4H-SiC, point defect N(C), polytype 4H, site C_h, q = +1, N_def = 1E20 cm^-3, carrier scattering excluded
functional: PBEsol (partly with r2SCAN force constants) + T-matrix and Boltzmann transport
remark: the same calculation in r2SCAN missed its lab check on dopants that give free carriers; the defect's scattering is probably a little low
avg. phonon-defect relaxation rate 1/τ_def (f = 2 THz): 0.0030 ns⁻¹
avg. phonon-defect relaxation rate 1/τ_def (f = 3 THz): 0.016 ns⁻¹
avg. phonon-defect relaxation rate 1/τ_def (f = 4 THz): 0.056 ns⁻¹
avg. phonon-defect relaxation rate 1/τ_def (f = 6 THz): 0.35 ns⁻¹
avg. phonon-defect relaxation rate 1/τ_def (f = 8 THz): 1.9 ns⁻¹
avg. phonon-defect relaxation rate 1/τ_def (f = 12 THz): 7.6 ns⁻¹